Relaxed structures from a DFT study of the ligand transfer O* + MoF6 → O-MoF5* + F*, which hands F to a top Al atom (originally bonded to 3 O) on bare amorphous Al2O3

They can include metastable forms and reference structures, such as a clean host or a free molecule. Learned potentials proposed many of the starting structures, and made any amorphous part.

A slab (Al36F6H6MoO57), relaxed in r2SCAN+rVV10 with the first 52 atoms held:
106
Lattice="10.3634 0 0 -0.0736 10.699 0 0 0 27.5" pbc="T T F"
H 0.559 4.656 6
H 9.607 0.713 6.199
H 5.632 10.403 6.731
O 0.467 5.129 6.829
O 9.748 10.666 6.761
H 9.216 6.821 7.071
O 5.081 10.394 7.52
H 5.85 3.325 7.611
H 1.074 0.032 7.696
O 8.667 6.339 7.703
O 9.895 2.857 7.856
O 7.309 9.059 7.923
O 7.394 1.112 8.008
O 5.21 2.731 8.013
O 2.407 3.369 8.13
Al 9.449 4.684 8.081
Al 1.776 5.05 8.104
O 2.843 6.349 8.106
Al 8.641 10.293 8.097
O 1.708 0.529 8.281
Al 1.059 2.227 8.485
Al 5.694 1.061 8.626
O 7.882 4.029 8.639
O 9.609 8.793 8.656
Al 8.473 2.212 8.85
Al 5.698 9.097 8.78
Al 8.071 7.672 8.858
O 3.776 9.044 9.201
Al 3.864 3.176 9.336
O 0.419 4.942 9.326
O 9.387 0.712 9.424
Al 3.141 7.388 9.432
O 4.031 1.361 9.509
O 6.329 7.542 9.528
Al 2.936 10.63 9.5
O 5.972 10.427 9.972
Al 6.879 4.149 10.114
O 0.801 2.328 10.245
O 5.134 4.168 10.174
Al 10.305 8.272 10.16
O 1.593 7.613 10.329
O 9.011 7.104 10.36
O 7.605 2.534 10.503
O 2.728 4.054 10.619
Al 0.226 0.58 10.739
O 4.096 6.629 10.674
Al 0.954 4.024 10.781
O 1.936 10.629 10.955
O 7.274 5.504 11.122
Al 5.875 6.843 11.183
O 9.971 9.604 11.252
Al 4.009 4.947 11.604
Al 5.904 10.105 11.673
Al 8.944 6.051 11.803
Al 8.112 1.824 11.988
O 10.144 4.634 12.015
Al 1.843 7.176 12.044
O 6.307 8.387 12.141
O 9.791 1.373 12.177
O 7.276 0.355 12.468
O 0.119 7.338 12.499
O 4.418 10.542 12.532
O 2.455 5.626 12.624
O 5.202 5.957 12.642
O 4.568 3.464 12.668
Al 2.539 10.366 12.684
O 2.576 8.519 12.899
Al 10.12 9.015 12.935
O 2.35 1.491 13.214
O 7.599 2.792 13.406
Al 0.6 1.377 13.53
O 0.786 10.318 13.537
O 8.527 5.874 13.562
Al 3.505 2.622 13.82
Al 5.924 3.234 13.793
Al 6.929 8.319 13.808
O 8.568 9.029 13.795
Al 9.896 4.673 13.912
Al 7.822 10.61 14.126
O 0.025 2.904 14.182
Al 4.879 0.039 14.308
Al 2.405 5.373 14.386
Al 5.115 6.058 14.358
O 5.018 1.797 14.488
O 6.302 9.846 14.581
Al 2.731 8.383 14.71
O 2.992 3.867 14.849
O 6.05 4.618 14.847
Al 8.76 2.629 14.857
O 0.736 5.575 14.874
O 3.532 6.709 14.892
O 6.466 7.067 14.863
O 3.447 9.931 14.925
O 8.742 0.96 15.132
Al 7.599 5.617 15.184
O 8.716 4.24 15.411
O 1.183 8.208 15.41
Al 0.289 6.904 15.937
O 8.866 6.793 16.151
F 7.048 5.684 17.031
F 0.352 6.61 17.645
F 8.929 8.459 17.944
Mo 8.515 6.66 18.013
F 8.983 4.907 18.222
F 6.967 7.161 18.819
F 9.268 6.78 19.68

A slab (Al36F6H6MoO57), relaxed in r2SCAN+rVV10 with the first 52 atoms held:
106
Lattice="10.3634 0 0 -0.0736 10.699 0 0 0 27.5" pbc="T T F"
H 0.559 4.656 6
H 9.607 0.713 6.199
H 5.632 10.403 6.731
O 0.467 5.129 6.829
O 9.748 10.666 6.761
H 9.216 6.821 7.071
O 5.081 10.394 7.52
H 5.85 3.325 7.611
H 1.074 0.032 7.696
O 8.667 6.339 7.703
O 9.895 2.857 7.856
O 7.309 9.059 7.923
O 7.394 1.112 8.008
O 5.21 2.731 8.013
O 2.407 3.369 8.13
Al 9.449 4.684 8.081
Al 1.776 5.05 8.104
O 2.843 6.349 8.106
Al 8.641 10.293 8.097
O 1.708 0.529 8.281
Al 1.059 2.227 8.485
Al 5.694 1.061 8.626
O 7.882 4.029 8.639
O 9.609 8.793 8.656
Al 8.473 2.212 8.85
Al 5.698 9.097 8.78
Al 8.071 7.672 8.858
O 3.776 9.044 9.201
Al 3.864 3.176 9.336
O 0.419 4.942 9.326
O 9.387 0.712 9.424
Al 3.141 7.388 9.432
O 4.031 1.361 9.509
O 6.329 7.542 9.528
Al 2.936 10.63 9.5
O 5.972 10.427 9.972
Al 6.879 4.149 10.114
O 0.801 2.328 10.245
O 5.134 4.168 10.174
Al 10.305 8.272 10.16
O 1.593 7.613 10.329
O 9.011 7.104 10.36
O 7.605 2.534 10.503
O 2.728 4.054 10.619
Al 0.226 0.58 10.739
O 4.096 6.629 10.674
Al 0.954 4.024 10.781
O 1.936 10.629 10.955
O 7.274 5.504 11.122
Al 5.875 6.843 11.183
O 9.971 9.604 11.252
Al 4.009 4.947 11.604
Al 5.909 10.105 11.673
Al 8.943 6.052 11.806
Al 8.113 1.825 11.99
O 10.144 4.631 12.019
Al 1.839 7.175 12.043
O 6.314 8.387 12.14
O 9.792 1.374 12.176
O 7.275 0.358 12.473
O 0.116 7.341 12.502
O 4.418 10.542 12.526
O 2.452 5.625 12.622
O 5.199 5.958 12.641
O 4.57 3.464 12.663
Al 2.541 10.365 12.684
O 2.576 8.518 12.894
Al 10.116 9.02 12.936
O 2.353 1.496 13.201
O 7.604 2.798 13.405
Al 0.609 1.382 13.519
O 0.784 10.323 13.538
O 8.53 5.874 13.568
Al 3.509 2.622 13.814
Al 5.927 3.234 13.787
Al 6.93 8.32 13.81
O 8.567 9.039 13.804
Al 9.891 4.666 13.913
Al 7.808 10.615 14.139
O 0.017 2.892 14.19
Al 4.874 0.04 14.303
Al 2.41 5.368 14.38
Al 5.117 6.059 14.357
O 5.019 1.797 14.482
O 6.288 9.841 14.577
Al 2.731 8.384 14.701
O 2.991 3.861 14.846
O 6.048 4.616 14.84
Al 8.751 2.629 14.87
O 0.74 5.561 14.876
O 3.531 6.71 14.889
O 6.468 7.065 14.858
O 3.425 9.945 14.905
O 8.689 0.968 15.172
Al 7.592 5.617 15.195
O 8.722 4.245 15.417
O 1.181 8.204 15.401
Al 0.3 6.891 15.927
O 8.884 6.8 16.177
F 7.065 5.663 17.005
F 0.356 6.694 17.65
F 7.508 8.2 17.717
Mo 8.509 6.681 18.027
F 9.089 4.985 18.379
F 7.212 6.308 19.266
F 9.335 7.623 19.342

A slab (Al36F6H6MoO57), relaxed in r2SCAN+rVV10 with the first 52 atoms held:
106
Lattice="10.3634 0 0 -0.0736 10.699 0 0 0 27.5" pbc="T T F"
H 0.559 4.656 6
H 9.607 0.713 6.199
H 5.632 10.403 6.731
O 0.467 5.129 6.829
O 9.748 10.666 6.761
H 9.216 6.821 7.071
O 5.081 10.394 7.52
H 5.85 3.325 7.611
H 1.074 0.032 7.696
O 8.667 6.339 7.703
O 9.895 2.857 7.856
O 7.309 9.059 7.923
O 7.394 1.112 8.008
O 5.21 2.731 8.013
O 2.407 3.369 8.13
Al 9.449 4.684 8.081
Al 1.776 5.05 8.104
O 2.843 6.349 8.106
Al 8.641 10.293 8.097
O 1.708 0.529 8.281
Al 1.059 2.227 8.485
Al 5.694 1.061 8.626
O 7.882 4.029 8.639
O 9.609 8.793 8.656
Al 8.473 2.212 8.85
Al 5.698 9.097 8.78
Al 8.071 7.672 8.858
O 3.776 9.044 9.201
Al 3.864 3.176 9.336
O 0.419 4.942 9.326
O 9.387 0.712 9.424
Al 3.141 7.388 9.432
O 4.031 1.361 9.509
O 6.329 7.542 9.528
Al 2.936 10.63 9.5
O 5.972 10.427 9.972
Al 6.879 4.149 10.114
O 0.801 2.328 10.245
O 5.134 4.168 10.174
Al 10.305 8.272 10.16
O 1.593 7.613 10.329
O 9.011 7.104 10.36
O 7.605 2.534 10.503
O 2.728 4.054 10.619
Al 0.226 0.58 10.739
O 4.096 6.629 10.674
Al 0.954 4.024 10.781
O 1.936 10.629 10.955
O 7.274 5.504 11.122
Al 5.875 6.843 11.183
O 9.971 9.604 11.252
Al 4.009 4.947 11.604
Al 5.9 10.104 11.669
Al 8.941 6.04 11.779
Al 8.093 1.833 11.999
O 10.143 4.625 12.005
Al 1.823 7.178 12.059
O 6.301 8.39 12.146
O 9.773 1.37 12.174
O 7.243 0.374 12.488
O 0.098 7.356 12.502
O 4.406 10.537 12.506
O 2.438 5.614 12.603
O 5.204 5.953 12.65
O 4.573 3.491 12.696
Al 2.528 10.338 12.748
Al 10.064 9.033 12.917
O 2.53 8.481 12.996
O 2.332 1.496 13.195
O 7.585 2.812 13.411
Al 0.591 1.384 13.512
O 8.514 5.854 13.501
O 0.738 10.315 13.571
Al 3.493 2.624 13.807
Al 5.926 3.28 13.842
Al 6.901 8.335 13.827
O 8.528 9.068 13.796
Al 9.877 4.66 13.888
O -0.002 2.89 14.188
Al 7.765 10.634 14.157
Al 4.849 0.074 14.269
Al 2.382 5.348 14.358
Al 5.118 6.043 14.37
O 5.005 1.817 14.494
O 6.239 9.854 14.592
O 2.949 3.845 14.849
O 0.718 5.611 14.819
Al 2.78 8.381 14.829
O 3.314 10.04 14.786
Al 8.729 2.644 14.876
O 6.088 4.654 14.926
O 3.5 6.679 14.859
O 6.421 7.09 14.877
O 8.641 0.986 15.196
Al 7.721 5.755 15.151
F 0.993 8.155 15.252
O 8.71 4.26 15.409
Al 0.058 6.786 15.958
O 8.763 6.817 16.108
O 2.992 8.312 16.779
F 1.054 6.72 17.383
F 3.613 6.052 17.826
Mo 2.766 7.603 18.341
F 1.537 8.859 18.874
F 4.156 8.289 19.263
F 2.034 6.54 19.679

A slab (Al36F6H6MoO57), relaxed in r2SCAN+rVV10 with the first 52 atoms held:
106
Lattice="10.3634 0 0 -0.0736 10.699 0 0 0 27.5" pbc="T T F"
H 0.559 4.656 6
H 9.607 0.713 6.199
H 5.632 10.403 6.731
O 0.467 5.129 6.829
O 9.748 10.666 6.761
H 9.216 6.821 7.071
O 5.081 10.394 7.52
H 5.85 3.325 7.611
H 1.074 0.032 7.696
O 8.667 6.339 7.703
O 9.895 2.857 7.856
O 7.309 9.059 7.923
O 7.394 1.112 8.008
O 5.21 2.731 8.013
O 2.407 3.369 8.13
Al 9.449 4.684 8.081
Al 1.776 5.05 8.104
O 2.843 6.349 8.106
Al 8.641 10.293 8.097
O 1.708 0.529 8.281
Al 1.059 2.227 8.485
Al 5.694 1.061 8.626
O 7.882 4.029 8.639
O 9.609 8.793 8.656
Al 8.473 2.212 8.85
Al 5.698 9.097 8.78
Al 8.071 7.672 8.858
O 3.776 9.044 9.201
Al 3.864 3.176 9.336
O 0.419 4.942 9.326
O 9.387 0.712 9.424
Al 3.141 7.388 9.432
O 4.031 1.361 9.509
O 6.329 7.542 9.528
Al 2.936 10.63 9.5
O 5.972 10.427 9.972
Al 6.879 4.149 10.114
O 0.801 2.328 10.245
O 5.134 4.168 10.174
Al 10.305 8.272 10.16
O 1.593 7.613 10.329
O 9.011 7.104 10.36
O 7.605 2.534 10.503
O 2.728 4.054 10.619
Al 0.226 0.58 10.739
O 4.096 6.629 10.674
Al 0.954 4.024 10.781
O 1.936 10.629 10.955
O 7.274 5.504 11.122
Al 5.875 6.843 11.183
O 9.971 9.604 11.252
Al 4.009 4.947 11.604
Al 5.906 10.108 11.672
Al 8.952 6.056 11.805
Al 8.112 1.832 11.993
O 10.148 4.636 12.022
Al 1.829 7.171 12.044
O 6.31 8.387 12.138
O 9.789 1.381 12.177
O 7.263 0.371 12.481
O 0.099 7.332 12.487
O 4.414 10.537 12.518
O 4.564 3.45 12.648
O 2.458 5.626 12.619
O 5.206 5.949 12.639
Al 2.534 10.363 12.692
O 2.552 8.517 12.897
Al 10.118 9.012 12.946
O 2.343 1.498 13.198
O 7.605 2.817 13.408
Al 0.601 1.387 13.522
O 0.774 10.328 13.543
O 8.527 5.866 13.575
Al 3.5 2.62 13.807
Al 5.913 3.208 13.768
Al 6.932 8.32 13.803
O 8.561 9.043 13.8
Al 9.921 4.69 13.922
Al 7.802 10.616 14.144
O 0.017 2.904 14.195
Al 4.871 0.034 14.292
Al 5.098 6.058 14.349
Al 2.409 5.374 14.382
O 5.013 1.788 14.474
O 6.282 9.831 14.574
Al 2.714 8.392 14.71
O 3.008 3.871 14.834
O 6.012 4.589 14.833
O 6.494 7.034 14.831
Al 8.756 2.646 14.873
O 0.746 5.592 14.861
O 3.535 6.72 14.881
O 3.412 9.956 14.884
Al 7.541 5.532 15.105
O 8.677 0.984 15.168
O 8.731 4.267 15.439
O 1.186 8.203 15.428
Al 0.544 6.818 16.136
O 9.143 7.086 16.522
F 7.157 5.777 16.922
F 7.067 8.512 17.266
F 1.16 6.252 17.561
Mo 8.128 7.19 17.984
F 9.011 5.873 18.886
F 9.019 8.437 18.946
F 6.695 6.829 19.084

A slab (Al36F6H6MoO57), relaxed in r2SCAN+rVV10 with the first 52 atoms held:
106
Lattice="10.3634 0 0 -0.0736 10.699 0 0 0 27.5" pbc="T T F"
H 0.559 4.656 6
H 9.607 0.713 6.199
H 5.632 10.403 6.731
O 0.467 5.129 6.829
O 9.748 10.666 6.761
H 9.216 6.821 7.071
O 5.081 10.394 7.52
H 5.85 3.325 7.611
H 1.074 0.032 7.696
O 8.667 6.339 7.703
O 9.895 2.857 7.856
O 7.309 9.059 7.923
O 7.394 1.112 8.008
O 5.21 2.731 8.013
O 2.407 3.369 8.13
Al 9.449 4.684 8.081
Al 1.776 5.05 8.104
O 2.843 6.349 8.106
Al 8.641 10.293 8.097
O 1.708 0.529 8.281
Al 1.059 2.227 8.485
Al 5.694 1.061 8.626
O 7.882 4.029 8.639
O 9.609 8.793 8.656
Al 8.473 2.212 8.85
Al 5.698 9.097 8.78
Al 8.071 7.672 8.858
O 3.776 9.044 9.201
Al 3.864 3.176 9.336
O 0.419 4.942 9.326
O 9.387 0.712 9.424
Al 3.141 7.388 9.432
O 4.031 1.361 9.509
O 6.329 7.542 9.528
Al 2.936 10.63 9.5
O 5.972 10.427 9.972
Al 6.879 4.149 10.114
O 0.801 2.328 10.245
O 5.134 4.168 10.174
Al 10.305 8.272 10.16
O 1.593 7.613 10.329
O 9.011 7.104 10.36
O 7.605 2.534 10.503
O 2.728 4.054 10.619
Al 0.226 0.58 10.739
O 4.096 6.629 10.674
Al 0.954 4.024 10.781
O 1.936 10.629 10.955
O 7.274 5.504 11.122
Al 5.875 6.843 11.183
O 9.971 9.604 11.252
Al 4.009 4.947 11.604
Al 5.84 10.138 11.675
Al 8.958 6.069 11.794
O 10.155 4.639 11.942
Al 8.091 1.86 11.998
Al 1.852 7.166 12.023
O 9.767 1.473 12.149
O 6.211 8.4 12.164
O 7.239 0.384 12.443
O 0.098 7.229 12.437
O 4.361 10.587 12.562
O 4.44 3.44 12.662
O 2.468 5.632 12.667
O 5.247 5.869 12.663
Al 2.434 10.462 12.667
O 2.571 8.57 12.806
Al 10.273 8.872 13.15
O 2.134 1.595 13.285
O 7.478 2.846 13.406
O 0.757 10.38 13.487
O 8.616 5.706 13.644
Al 0.327 1.386 13.68
Al 5.783 3.127 13.725
Al 10.129 4.758 13.726
O 8.559 8.969 13.731
Al 6.895 8.363 13.802
Al 3.359 2.635 13.857
Al 7.908 10.584 14.012
Al 4.845 0.016 14.336
O 10.16 3.101 14.302
Al 5.119 6.066 14.363
O 4.873 1.773 14.471
Al 2.429 5.418 14.462
Al 2.675 8.402 14.606
O 6.349 9.907 14.578
O 9.073 0.988 14.734
O 6.544 6.99 14.773
O 0.944 8.244 14.802
Al 8.535 2.692 14.924
O 2.967 3.894 14.921
O 0.761 5.594 14.887
O 3.561 6.775 14.862
O 3.456 9.87 14.997
O 5.665 4.41 15.051
Al 8.021 6.068 15.356
O 8.093 4.244 15.824
Al 0.382 7.044 15.931
F 7.154 2.174 16.006
O 9.087 7.057 16.189
Mo 6.375 3.964 16.809
F 6.903 5.844 16.951
F 5.211 2.594 17.147
F 1.551 6.966 17.12
F 4.984 4.865 17.589
F 7.331 3.606 18.314

A slab (Al36F6H6MoO57), relaxed in r2SCAN+rVV10 with the first 52 atoms held:
106
Lattice="10.3634 0 0 -0.0736 10.699 0 0 0 27.5" pbc="T T F"
H 0.559 4.656 6
H 9.607 0.713 6.199
H 5.632 10.403 6.731
O 0.467 5.129 6.829
O 9.748 10.666 6.761
H 9.216 6.821 7.071
O 5.081 10.394 7.52
H 5.85 3.325 7.611
H 1.074 0.032 7.696
O 8.667 6.339 7.703
O 9.895 2.857 7.856
O 7.309 9.059 7.923
O 7.394 1.112 8.008
O 5.21 2.731 8.013
O 2.407 3.369 8.13
Al 9.449 4.684 8.081
Al 1.776 5.05 8.104
O 2.843 6.349 8.106
Al 8.641 10.293 8.097
O 1.708 0.529 8.281
Al 1.059 2.227 8.485
Al 5.694 1.061 8.626
O 7.882 4.029 8.639
O 9.609 8.793 8.656
Al 8.473 2.212 8.85
Al 5.698 9.097 8.78
Al 8.071 7.672 8.858
O 3.776 9.044 9.201
Al 3.864 3.176 9.336
O 0.419 4.942 9.326
O 9.387 0.712 9.424
Al 3.141 7.388 9.432
O 4.031 1.361 9.509
O 6.329 7.542 9.528
Al 2.936 10.63 9.5
O 5.972 10.427 9.972
Al 6.879 4.149 10.114
O 0.801 2.328 10.245
O 5.134 4.168 10.174
Al 10.305 8.272 10.16
O 1.593 7.613 10.329
O 9.011 7.104 10.36
O 7.605 2.534 10.503
O 2.728 4.054 10.619
Al 0.226 0.58 10.739
O 4.096 6.629 10.674
Al 0.954 4.024 10.781
O 1.936 10.629 10.955
O 7.274 5.504 11.122
Al 5.875 6.843 11.183
O 9.971 9.604 11.252
Al 4.009 4.947 11.604
Al 5.905 10.108 11.673
Al 8.952 6.056 11.805
Al 8.111 1.833 11.994
O 10.147 4.633 12.021
Al 1.828 7.171 12.043
O 6.311 8.387 12.138
O 9.788 1.382 12.176
O 7.262 0.372 12.483
O 0.099 7.331 12.486
O 4.413 10.537 12.521
O 4.567 3.452 12.649
O 2.458 5.626 12.618
O 5.204 5.952 12.641
Al 2.533 10.365 12.688
O 2.552 8.519 12.893
Al 10.12 9.011 12.948
O 2.344 1.501 13.196
O 7.606 2.817 13.41
Al 0.602 1.389 13.519
O 0.775 10.331 13.54
O 8.527 5.862 13.574
Al 3.503 2.62 13.807
Al 5.915 3.211 13.771
Al 6.933 8.321 13.803
O 8.561 9.045 13.801
Al 9.916 4.684 13.919
Al 7.8 10.618 14.146
O 0.013 2.901 14.198
Al 4.868 0.032 14.296
Al 2.41 5.372 14.38
Al 5.1 6.061 14.352
O 5.013 1.788 14.474
O 6.281 9.83 14.575
Al 2.706 8.392 14.706
O 3.011 3.87 14.835
O 6.017 4.594 14.833
O 6.494 7.039 14.837
Al 8.751 2.645 14.881
O 0.746 5.581 14.857
O 3.531 6.721 14.882
O 3.412 9.951 14.892
Al 7.549 5.543 15.115
O 8.667 0.984 15.178
O 8.728 4.266 15.446
O 1.16 8.203 15.394
Al 0.512 6.821 16.106
O 9.084 7.011 16.444
F 7.106 5.756 16.94
F 7.11 8.502 17.309
F 1.101 6.309 17.563
Mo 8.148 7.132 17.966
F 9.009 5.777 18.828
F 9.14 8.331 18.889
F 6.742 6.822 19.113

A slab (Al36F6H6MoO57), relaxed in r2SCAN+rVV10 with the first 52 atoms held:
106
Lattice="10.3634 0 0 -0.0736 10.699 0 0 0 27.5" pbc="T T F"
H 0.559 4.656 6
H 9.607 0.713 6.199
H 5.632 10.403 6.731
O 0.467 5.129 6.829
O 9.748 10.666 6.761
H 9.216 6.821 7.071
O 5.081 10.394 7.52
H 5.85 3.325 7.611
H 1.074 0.032 7.696
O 8.667 6.339 7.703
O 9.895 2.857 7.856
O 7.309 9.059 7.923
O 7.394 1.112 8.008
O 5.21 2.731 8.013
O 2.407 3.369 8.13
Al 9.449 4.684 8.081
Al 1.776 5.05 8.104
O 2.843 6.349 8.106
Al 8.641 10.293 8.097
O 1.708 0.529 8.281
Al 1.059 2.227 8.485
Al 5.694 1.061 8.626
O 7.882 4.029 8.639
O 9.609 8.793 8.656
Al 8.473 2.212 8.85
Al 5.698 9.097 8.78
Al 8.071 7.672 8.858
O 3.776 9.044 9.201
Al 3.864 3.176 9.336
O 0.419 4.942 9.326
O 9.387 0.712 9.424
Al 3.141 7.388 9.432
O 4.031 1.361 9.509
O 6.329 7.542 9.528
Al 2.936 10.63 9.5
O 5.972 10.427 9.972
Al 6.879 4.149 10.114
O 0.801 2.328 10.245
O 5.134 4.168 10.174
Al 10.305 8.272 10.16
O 1.593 7.613 10.329
O 9.011 7.104 10.36
O 7.605 2.534 10.503
O 2.728 4.054 10.619
Al 0.226 0.58 10.739
O 4.096 6.629 10.674
Al 0.954 4.024 10.781
O 1.936 10.629 10.955
O 7.274 5.504 11.122
Al 5.875 6.843 11.183
O 9.971 9.604 11.252
Al 4.009 4.947 11.604
Al 5.905 10.109 11.673
Al 8.953 6.056 11.805
Al 8.112 1.832 11.993
O 10.148 4.634 12.021
Al 1.829 7.171 12.044
O 6.309 8.387 12.137
O 9.789 1.381 12.176
O 7.263 0.372 12.48
O 0.1 7.331 12.486
O 4.412 10.538 12.52
O 4.566 3.452 12.649
O 2.458 5.626 12.619
O 5.205 5.951 12.64
Al 2.533 10.365 12.689
O 2.553 8.518 12.895
Al 10.119 9.011 12.947
O 2.343 1.5 13.199
O 7.605 2.816 13.409
Al 0.601 1.387 13.522
O 0.775 10.329 13.541
O 8.528 5.862 13.575
Al 3.502 2.62 13.808
Al 5.914 3.212 13.771
Al 6.932 8.321 13.802
O 8.561 9.044 13.8
Al 9.918 4.686 13.92
Al 7.802 10.617 14.142
O 0.015 2.903 14.196
Al 4.869 0.033 14.295
Al 2.41 5.373 14.381
Al 5.101 6.059 14.351
O 5.013 1.789 14.475
O 6.282 9.832 14.571
Al 2.71 8.391 14.708
O 3.012 3.871 14.836
O 6.018 4.594 14.835
O 6.494 7.038 14.833
Al 8.753 2.645 14.874
O 0.747 5.584 14.859
O 3.533 6.721 14.882
O 3.413 9.952 14.891
Al 7.55 5.542 15.115
O 8.677 0.983 15.169
O 8.728 4.265 15.444
O 1.17 8.202 15.407
Al 0.518 6.82 16.115
O 9.094 7.035 16.446
F 7.122 5.775 16.938
F 7.104 8.555 17.219
F 1.1 6.29 17.568
Mo 8.126 7.204 17.94
F 9.086 8.447 18.84
F 8.986 5.904 18.884
F 6.686 6.917 19.05
